YbHg2, (11-20)-oriented film, about 10 Å thick, with Ag for the outermost Hg by PBEsol => calculated band gap 0.00 eV
monoclinic Ca3V2O8 (calcium orthovanadate) (C2/m, No. 12), substitutional Hf on the vanadium site (Hf_V), 1 in 8 by AK13 => net spin moment of the cell 1 μB, largest spin moment on one atom 0.672 μB
Ba3SrSi8 (P-3m1) by r2SCAN => calculated band gap 0.00 eV
monoclinic Rh3PtGa2 (P2/m, No. 10), neutral Ga-on-Pt antisite defect (Ga_Pt), 24-atom cell, from the pure elements by MACE-MPA-0 (machine-learned potential) => formation energy -1.14 eV
monoclinic Ti6C5F (C2/m, No. 12), substitutional O on the C site (O_C) (site 2 of 3), 1 in 20 by HISS => density of states within about 0.4 eV of the Fermi level 0.241 states/eV per atom
trigonal In2GaTe3 (P-3m1, No. 164), neutral In-site vacancy (V_In), 24-atom cell, from the pure elements by PBEsol (remark: doubtful) => formation energy 0.40 eV
FrInO2 (I-42d), (110) surface, 6.7 Å film by HSE06 => calculated smallest direct gap 2.683 eV
monoclinic Fe4Pt3Pd2(100) slab (C2/m, No. 12), 8.0 Å film by r2SCAN+rVV10 => surface energy 2.41 J/m²
V2Fe3Pt3 (C222) by PBEsol (remark: doubtful) => density of states within about 0.4 eV of the Fermi level 0.827 states/eV per atom, spin polarisation near the Fermi level -38.67 %, largest spin moment on one atom 2.375 μB
rhombohedral Ag4Al3 (R3, No. 146), neutral Ag-on-Al antisite defect (Ag_Al), 28-atom cell by r2SCAN+rVV10 => density of states within about 0.4 eV of the Fermi level 0.258 states/eV per atom
trigonal Fe7Ni2(0001) slab (P-3m1, No. 164), 14.6 Å film by PBEsol => surface energy 3.05 J/m²
Cu2Te (C2/m) by r2SCAN+D3(BJ) => lattice constant a 7.777 Å, lattice constant b 3.892 Å, lattice constant c 7.393 Å
rhombohedral RuNi2Cu2(11-20) slab (R-3m, No. 166), 8.9 Å film by LDA => density of states within about 0.2 eV of the Fermi level 1.155 states/eV per atom
CuHfP2 (P4/nmm) by WC => density of states within about 0.2 eV of the Fermi level 0.304 states/eV per atom, shear modulus (Hill average) 70.91 GPa, Young's modulus (Hill average) 184.2 GPa, elastic constant C11 244.0 GPa, elastic constant C12 112.0 GPa, elastic constant C13 109.6 GPa
tetragonal MnTe4 (P4/mcc, No. 124) by PET-OMat-S (machine-learned potential) (remark: not the ground state) => volume 30.2 Å³ per atom
AlBN2 (Pc), (010) surface, 5.6 Å film by TM => calculated smallest direct gap 3.031 eV